Simulation summary

formula	system	method	remark	result
amorphous In-Ga-Zn oxide (In:Ga:Zn = 2:2:1)	H atom (of a hydroxyl; nearest O at 1.010 and 1.56 Å; its O has Zn at 1.99 Å (which has 4 O), In at 2.17 Å (5 O), In at 2.59 Å (6 O)) at interstitial H (charge +1; as a hydroxyl; nearest metals Zn at 2.4 Å, In at 2.6 Å, In at 2.7 Å, Zn at 2.8 Å and Ga at 2.9 Å)	LAK on r²SCAN geometries	such values missed their lab check, which had only other elements; a learned potential made the glass	²H quadrupole coupling constant C_Q 0.168 MHz; EFG asymmetry parameter η 0.04
iron-doped wurtzite AlN (16.7% of cation sites)	stress-free, Al40Fe8N48 SQS supercell, one configuration	DFT-HSE06	the same calculation in r2SCAN+rVV10 missed its lab check; an electronic state is unsure	kt² 5.9 %
Mo(CO)3* fragmentation step giving Mo(CO)2* + CO* on an Mo(111) slab	-	harmonic transition-state theory on optB88-vdW//rev-vdW-DF2	the same calculation in rev-vdW-DF2 missed its lab check on barriers	log₁₀ of the forward rate constant kf (s⁻¹) at 200 °C 8.3; log₁₀ of the forward rate constant kf (s⁻¹) at 300 °C 8.7; log₁₀ of the forward rate constant kf (s⁻¹) at 400 °C 9.0; log10 of the reverse rate coefficient in s⁻¹ per surface site at 300 °C, for unit coverages of the reacting species 11.0
bare Ru(0001) surface	H2O adsorbed on a full inhibitor layer of benzaldehyde (bound by benzaldehyde → C7H5O* + ½ H2; 2.5 per nm²), cell footprint 1.57 nm², gas pressure set to 10 Pa	transition-state theory on optB88-vdW//r²SCAN+rVV10	r2SCAN+rVV10 missed its lab check on layers' densities and losses; includes a rearrangement of the surface	log10 of the equilibrium fractional coverage of the molecular (non-dissociated) precursor state at 250 °C, ignoring its reactions -7.7
aqueous conversion of [AlF3(H2O)3] (octahedral, singlet) to [AlF3(H2O)] (tetrahedral, singlet)	balanced with H2O(l)	ωB97M-V/SMD//B3LYP-D4 with no outer waters	not checked against measurements	standard Gibbs energy change at 25 °C 14.3 kJ mol⁻¹
ring opening of Si(OH)2O(SiH2O) (a cluster model for strained SiO2) by H3PO4 in water at the Si–O bond of Si(OH)2-O	3 extra explicit H2O, [etchant] = 1 M, associative alternative to the lowest pathway found	PBE0-D3(BJ)/SMD//B3LYP-D4	this method missed its lab check	ΔG‡ at 25 °C (maximum rise in G from the reactants or any prior minimum) 38.9 kJ mol⁻¹
RuCp2 adsorbed on fluorinated α-Al2O3(0001), with 15.3 bridging F per nm²	adsorbed as the whole molecule, 0.73 per square nanometre	HSE06-D3//r²SCAN+rVV10	not checked against measurements	adsorption energy, negative when adsorption is favourable -0.54 eV
bare m-HfO2(001) surface	C atom (bonded to 2 H, O and C) of intact adsorbed EtOH, adsorbate coverage of 0.95 per nm²	HSE06 ΔSCF on r²SCAN+rVV10 geometries	not checked against measurements; the surface is metastable, as it has a lower form; at best metastable, as a reacted form is lower	core-level C 1s binding-energy shift (relative to C bonded to 2 H, O and C in gaseous EtOH) 0.30 eV